Simulation summary

Crystal; Symmetry; Case; Method; Remark; Result
aqueous-phase attack of H2O on the oxide of SiGe (modeled by the Ge(OH)2F-OSiH3 cluster) with rupture of the Ge–O bond; -; associative mechanism, in pure water, 3 extra water molecules treated explicitly; PBE0-D3(BJ)/SMD//B3LYP-D4; this method missed its lab check; "ΔG(separated reactants → reactant complex) at 25 °C 6.3 kJ mol⁻¹; G_rel of the 1st TS (forming Ge–O bond, 25 °C, zero at separated reactants) 19.0 kJ mol⁻¹; free-energy difference at 25 °C (first intermediate, an adduct, minus separated reactants) -0.2 kJ mol⁻¹; ΔG(separated reactants → adduct Int2) at 25 °C 13.7 kJ mol⁻¹; Gibbs energy ΔG at 25 °C of the third intermediate (an adduct) referenced to infinitely separated reactants 17.1 kJ mol⁻¹; Gibbs free energy of the fourth transition state (Ge-O bond cleavage) relative to the separated reactants at 25 °C 25.1 kJ mol⁻¹"
low-density amorphous InGaZnO4 (5.24 g/cm³); -; "O atom (bonded to 1 In and 2 Ga; 3.11 Å from the defect) (the higher in coupling of 2 such) at an O vacancy (charge 0; the missing O was bonded to 2 In and 1 Ga; nearest metals In at 2.4 Å, In at 2.5 Å, Ga at 3.1 Å, Ga at 3.4 Å and In at 3.5 Å)"; LAK on r²SCAN geometries; "such values missed their lab check; a learned potential made the glass"; ¹⁷O quadrupole coupling C_Q (eQV_zz/h) 5.02 MHz
SiMe3Cl adsorbed on α-cristobalite SiO2(101) with 4.9 F per nm²; -; non-dissociative adsorption, θ = 0.61 nm⁻²; RPA+rSE@PBEsol//r²SCAN+rVV10; not checked against measurements; E_slab+ads − E_slab − E_ads,free -0.40 eV
an O vacancy near the interface of amorphous Al2O3 on bixbyite In2O3(001); -; 1.9 Å into the amorphous Al2O3 from interface 2, at a site bonded to 3 Al; HSE06; "one site in one model; one charge is only metastable; a lower structure may be missing; this method missed its lab check"; "ε(+2/+1) − E_VBM of bixbyite In2O3 5.08 eV; transition level below conduction band of bixbyite In2O3 (+2/+1) -2.48 eV; Et − Ev (+2/+1), a-Al2O3 4.70 eV; depth of the (+2/+1) defect level below the conduction band edge of amorphous Al2O3 0.74 eV; ε(+2/0) − E_VBM of bixbyite In2O3 4.45 eV; transition level below conduction band of bixbyite In2O3 (+2/0) -1.85 eV"
gas-phase ligand exchange Ru(acac)2(CO)2 + Si2H6 → RuH(acac)(CO)2 + CH3C(O)CHC(CH3)OSiH2SiH3; -; acac: acetylacetonate; PBE0-D3(BJ)//ωB97X-D3(BJ); "not checked against measurements; part of the path wasn't followed, so the barrier may be higher"; activation enthalpy at 298 K relative to the separated reactants on the singlet surface 98.4 kJ mol⁻¹
monoclinic HfO2; -; Al_Hf, ground-state structure at each charge state q; DD-r²SCAN; not checked against measurements; "lowest principal value of the force dipole tensor at defect charge q = -1, Fermi level at the top of the valence band (positive when it dilates the crystal) -15.7 eV; second-largest principal value of the elastic dipole tensor Pij at q = -1 with the Fermi level at the valence band edge (positive sign for expansion) -4.4 eV; P1 in the -1 charge state for EF = Ev (elastic dipole principal values ordered P1 ≥ P2 ≥ P3, positive for dilatation of the crystal) -0.5 eV"
ordered Hf0.5Zr0.5O2; Pc, #7; Si_Hf-H_i complex, polar orthorhombic phase, Hf and Zr in alternate (001) planes, charge -1, C1 symmetry, local vibrational mode: the 2nd highest of 6, a bend or wag of H across its bond to Si; r²SCAN; -; harmonic wavenumber 973 1/cm
bare Cu(111) surface; -; "reaction [C5H7O2]* + HfCp2Cl2 → Cl* + [C5H7O2]Hf(C5H5)2Cl* (HfCp2Cl2 = dichlorobis(cyclopentadienyl)hafnium) at a full inhibitor layer of acetylacetone (enol) (bound by Hacac → C5H7O2* + ½ H2; 2.7 per nm²), 1.48 nm² surface unit cell"; rev-vdW-DF2//r²SCAN+rVV10; "not checked against measurements; a product has no bond to the surface, and might desorb"; reaction energy to the adsorbed products, relative to the separated reactants -1.36 eV